Simulation summary

1. YSnAs2 in P4/mmm, No. 123: PBEsol shear modulus (VRH average) 35.37 GPa, Young's modulus E in the Hill approximation 91.76 GPa, highest zone-center phonon frequency of the computed cell 206.6 cm^-1, ν (Hill average) 0.297, vL (polycrystal) 4.456 km/s, transverse acoustic velocity vT in polycrystalline form 2.393 km/s
2. Li2TlRhO4 in P2/m: SevenNet-0 (machine-learned potential) shear modulus (VRH average) 27.61 GPa, Young's modulus E in the Hill approximation 75.82 GPa, ν (Hill average) 0.373, vL (polycrystal) 4.333 km/s, transverse acoustic velocity vT in polycrystalline form 1.949 km/s, Debye temperature from elastic constants 294.3 K
3. TcPd2PtO6 in Cmmm: PET-OMat-S (machine-learned potential) shear modulus (VRH average) 31.08 GPa, Young's modulus E in the Hill approximation 88.60 GPa, ν (Hill average) 0.425, vL (polycrystal) 5.245 km/s, transverse acoustic velocity vT in polycrystalline form 1.892 km/s, Debye temperature from elastic constants 283.4 K
4. Cs2GeS3 in C2/m, No. 12: PET-MAD-S 1.6 (machine-learned potential) shear modulus (VRH average) 7.80 GPa, Young's modulus E in the Hill approximation 20.17 GPa, highest zone-center phonon frequency of the computed cell 423.3 cm^-1, ν (Hill average) 0.292, vL (polycrystal) 2.764 km/s, transverse acoustic velocity vT in polycrystalline form 1.497 km/s
5. Ba2NbSnO6 in Fm-3m, No. 225: MACE-MPA-0 (machine-learned potential) shear modulus (VRH average) 71.22 GPa, Young's modulus E in the Hill approximation 166.6 GPa, elastic constant C11 185.7 GPa, elastic constant C12 33.09 GPa, elastic constant C44 68.02 GPa, ν (Hill average) 0.169
6. TaAgPtPd in I-4m2, No. 119: SevenNet-0 (machine-learned potential) shear modulus (VRH average) 56.65 GPa, Young's modulus E in the Hill approximation 157.4 GPa, elastic constant C11 283.5 GPa, elastic constant C12 226.5 GPa, elastic constant C13 206.0 GPa, elastic constant C33 285.2 GPa
7. CaMgSe2 in C2/m, No. 12: MACE-MPA-0 (machine-learned potential) shear modulus (VRH average) 14.49 GPa, Young's modulus E in the Hill approximation 38.92 GPa, highest zone-center phonon frequency of the computed cell 249.2 cm^-1, ν (Hill average) 0.343, vL (polycrystal) 4.322 km/s, transverse acoustic velocity vT in polycrystalline form 2.115 km/s
8. CuGaGe in F-43m, No. 216: PET-OMat-S (machine-learned potential) shear modulus (VRH average) 19.94 GPa, Young's modulus E in the Hill approximation 55.13 GPa, elastic constant C11 104.0 GPa, elastic constant C12 65.11 GPa, elastic constant C44 20.30 GPa, ν (Hill average) 0.382
9. In3AlAs2Bi2 in P3m1, No. 156: PET-OMat-S (machine-learned potential) shear modulus (VRH average) 14.63 GPa, Young's modulus E in the Hill approximation 38.92 GPa, elastic constant C11 53.52 GPa, elastic constant C12 28.73 GPa, elastic constant C13 28.01 GPa, elastic constant C33 69.93 GPa
10. AgAlTe2 in Pmn21, No. 31: PET-OMat-S (machine-learned potential) shear modulus (VRH average) 12.94 GPa, Young's modulus E in the Hill approximation 34.84 GPa, ν (Hill average) 0.346, vL (polycrystal) 3.290 km/s, transverse acoustic velocity vT in polycrystalline form 1.596 km/s, Debye temperature from elastic constants 168.4 K
11. V2Ru3Zn in P4/mmm, No. 123: PET-MAD-S 1.6 (machine-learned potential) shear modulus (VRH average) 88.60 GPa, Young's modulus E in the Hill approximation 230.4 GPa, elastic constant C11 335.6 GPa, elastic constant C12 150.8 GPa, elastic constant C13 118.0 GPa, elastic constant C33 293.4 GPa
12. CaLaRu4P4 in Cmmm, No. 65: PET-OMat-S (machine-learned potential) shear modulus (VRH average) 60.80 GPa, Young's modulus E in the Hill approximation 147.4 GPa, highest zone-center phonon frequency of the computed cell 389.3 cm^-1, mixing enthalpy with respect to I4/mmm CaRu2P2 and I4/mmm LaRu2P2 2.475 meV per atom, ν (Hill average) 0.212, vL (polycrystal) 4.926 km/s